DFT results

Mo(110) (clean surface), reaction [C5H7O2]* + MoO2Br2 → Br* + [C5H7O2]MoO2Br* at a full inhibitor layer of acetylacetone (enol) (bound by Hacac → C5H7O2* + ½ H2; 3.3 per nm²), A = 1.54 nm², P = 10 Pa by transition-state theory on optB88-vdW//r²SCAN+rVV10 (remark: not checked against measurements; from a constrained structure, not a true saddle; the adsorbed precursor is ionized, so this holds only at about one per cell; the product can fall back, so it assumes a further step that takes 1 s; the true top may be higher; with estimated vibrations) => log10(net TOF / s⁻¹) at 250 °C, without competing reactions -11.9, log10(net TOF / s⁻¹) at 400 °C, without competing reactions -12.4, log10(net TOF / s⁻¹) at 550 °C, without competing reactions -12.8